* Mg/W co-doped zinc-blende GaN (37.5% Mg and 12.5% W, as fractions of cation sites), no applied stress, one SQS realization with cell contents Ga24Mg18W6N48: DFT-PBEsol (remark: the same calculation in HSE06 missed its lab check) theoretical band gap (counting any defect levels) 0.81 eV
* HfO2 (polar orthorhombic Pca2₁) doped with Gd on 6.25% of the cation sublattice and charge-balanced by vacancies on 1.56% of O sites, (111) film, -1% biaxial strain, Hf30Gd2O63 SQS cell, homogeneous polarization switching via the tetragonal phase: HSE06 on r²SCAN+rVV10 geometries (remark: 4f levels left out) theoretical band gap (at the transition state) 5.32 eV
* antipolar orthorhombic (Pbca) ZrO2 doped with 12.5 cat.% Sc, charge-compensated by oxygen vacancies on 3.12% of the O sites, epitaxially strained to the (111) plane of the polar phase at +2% biaxial strain, in its own lowest-energy orientation, single Zr28Sc4O62 SQS: HSE06 on r²SCAN+rVV10 geometries (remark: not checked against measurements) theoretical band gap (counting any defect levels) 5.22 eV
* anatase TiO2 with 3 Sb for Ti and 1 Li for Ti in 16 formula units, lowest arrangement found, stress-free, space group C2: HSE06 on r²SCAN+rVV10 geometries (remark: not checked against measurements) theoretical band gap 4.27 eV
* ZnS (wurtzite), Ca content 33.3% of cation sites, no applied stress, one SQS realization with cell contents Zn32Ca16S48: hybrid DFT (HSE06) (remark: this method missed its lab check) theoretical band gap (counting any defect levels) 3.36 eV
* tin-doped ZrO2, monoclinic P21/c polymorph, 6.25% cation-site doping, epitaxially strained to the (111) plane of the polar phase at +2% biaxial strain, in its own lowest-energy orientation, single Zr30Sn2O64 SQS: HSE06 on r²SCAN+rVV10 geometries (remark: not checked against measurements) theoretical band gap (counting any defect levels) 5.38 eV
* a (001) superlattice of perovskite BaTiO3 and BaZrO3, 3 and 1 cation planes in turn, stress-free, space group Pmc21: HSE06 on r²SCAN+rVV10 geometries (remark: not checked against measurements) theoretical band gap 4.05 eV
* HfO2 + 6.25 at.% Ce (cation basis), orthorhombic Pbca, antipolar, epitaxially strained to the (001) plane of the polar phase at +1% biaxial strain, in its own lowest-energy orientation, single Hf30Ce2O64 SQS: HSE06 on r²SCAN+rVV10 geometries (remark: not checked against measurements) theoretical band gap (counting any defect levels) 4.11 eV
* a parallel bilayer of GaSe-type AlSe on GaSe in AbbA BccB stacking, sites lettered from the bottom, anions in capitals, strained to a common lattice: HSE06 on r²SCAN+rVV10 geometries (remark: not checked against measurements) theoretical band gap 2.30 eV
* antipolar orthorhombic (Pbca) ZrO2 doped with 6.25 cat.% Nd, charge-compensated by oxygen vacancies on 1.56% of the O sites, epitaxially strained to the (111) plane of the polar phase at 0% biaxial strain, in its own lowest-energy orientation, single Zr30Nd2O63 SQS: DFT (r2SCAN) (remark: not checked against measurements; 4f levels left out) theoretical band gap (counting any defect levels) 3.96 eV
* B-Y co-doped wurtzite AlN with 8.33% B and 8.33% Y on the cation sites, zero stress, single Al40B4Y4N48 SQS, homogeneous polarization switching via the nonpolar h-BN-like phase: HSE06 on r²SCAN+rVV10 geometries theoretical band gap (at the transition state) 3.79 eV
* monoclinic (P21/c) Hf0.5Zr0.5O2 with Al on 3.12% of the cation sites and H on 1.56% of the anion sites, stress-free, one quasi-random Zr16Hf15AlO63H cell: r²SCAN+rVV10 (remark: not checked against measurements) theoretical band gap (counting any defect levels) 4.26 eV